{"formula": "N2H4* → NH2NH* + H* on Mo(321) precovered with 9.0 CO/nm²", "case": "lateral cell area: 1.11 nm²", "xc": "r2SCAN+rVV10//rev-vdW-DF2", "remark": "the same calculation in rev-vdW-DF2 missed its lab check on clean surfaces' barriers; the layer has a lower arrangement that the search missed; counts from the reactant's rearranged layer; the search may have missed a lower arrangement of the layer; any barrier to entering the layer is left out", "energy of the transition state relative to the gas-phase reactant [eV]": -1.19}
{"formula": "bond cleavage in HCOOH* yielding CHOH* and O* on the (211) facet of Rh after preadsorption of 1.7 C5H4Et per nm²", "case": "lateral cell area: 1.78 nm²", "xc": "RPBE//rev-vdW-DF2", "remark": "any barrier to entering the layer is left out", "energy of the transition state relative to the gas-phase reactant [eV]": 0.86}